crystal & symmetry & case & method & result & measured \\
\hline
2H-CSi & P6$_3$mc & uniaxially strained by +2.4% along [1$\bar{1}$00] & WC & calculated band gap 2.15 eV & unstrained CSi (2H, P63mc): band gap 3.2 eV \\
BrPZn$_2$ & P$\bar{4}$m2 & - & DFT-PBEsol & lowest optical phonon at the zone centre (negative if imaginary) 77.41 cm⁻¹; mean electronic relative permittivity 6.861; mean lattice thermal conductivity at 300 K 2.515 W/(m K); lattice thermal conductivity across the c axis at 300 K 2.984 W/(m K); lattice thermal conductivity along the c axis at 300 K 1.578 W/(m K); mean lattice thermal conductivity at 300 K with a single isotope of each element 2.550 W/(m K) & - \\